Calculated properties

compound; space group; system; theory; remark; result
NiRuVSi₃; #160; -; r²SCAN; -; N(E) within ~0.2 eV of EF 0.519 states/eV per atom
Al₃Rh₂Fe; #123; +1.8% shear strain between [100] and [001]; rSCAN; -; N(E) within ~0.2 eV of EF 0.362 states/eV per atom
In₂Ba₂O₅; #14; -; LDA; -; electron effective mass m* 0.39 m_e
Al₃Cu₂; #164; +1.6% biaxial strain in the (10-10) plane, other dimensions held; PET-OMat-S (machine-learned potential); -; "strain energy 5.237 meV per atom; average in-plane normal stress (+ tensile, − compressive) 3.360 GPa"
Al₂Fe₉Si; #164; -; HSE06; -; computed bandgap 0.00 eV
W₃NbS₇Te; #156; -; HSE06+D3(BJ); doubtful: it includes the strain energy of another functional's geometry; formation energy from the elements -0.90 eV per atom
Pd3SeS5; R3; +2% biaxial strain in the (0001) plane, other dimensions held; r2SCAN+D3(BJ); -; "nearest-neighbor distance averaged over all atoms 2.424 Å; minimum distance from Se to its nearest neighbors 2.508 Å; first-shell Se bond distance (max.) 2.508 Å"
V₂NbSi; #40; +1% biaxial strain in the (100) plane, other dimensions held; HSE06; -; "N(E) within ~0.2 eV of EF 0.810 states/eV per atom; strain energy 4.058 meV per atom; average in-plane normal stress (+ tensile, − compressive) 4.401 GPa"
In3Y3RhCuZn; P-62c; -; PBEsol; -; formation energy from the elements -0.59 eV per atom
PtMoHf₂; #123; -; PBEsol; -; formation energy from the elements -0.63 eV per atom
C4H4TlI3N2; P-1; -; r2SCAN+D3(BJ); -; V/N 20.7 Å³ per atom
Ga4PBi3; P-43m; on the lattice of Ga4AsBi3; TASK; -; "reflectance at 589 nm 35.64 %; refractive index at a wavelength of 589 nm 3.129; extinction coefficient at 589 nm 1.548; refractive index at a wavelength of 193 nm 1.186; extinction coefficient at 193 nm 2.222"
GaCu₈; #139; -; r2SCAN+SOC; -; N(E) within ~0.2 eV of EF 0.313 states/eV per atom
Nb₂BiInO₈; #82; -; PBEsol; -; formation energy from the elements -2.23 eV per atom
Cu₃Co₄; #139; -; PBEsol+DMFT; -; "largest screened d-shell local moment in the paramagnetic phase 0.985 μ_B; maximum instantaneous local moment of a d shell 1.663 μ_B; quasiparticle mass enhancement 1/Z 2.768"
TiZr₃Se₈; #65; -1.5% uniaxial strain along [010]; PET-OMat-S (machine-learned potential); -; "strain energy 2.165 meV per atom; uniaxial stress (+ tensile, − compressive) -1.785 GPa"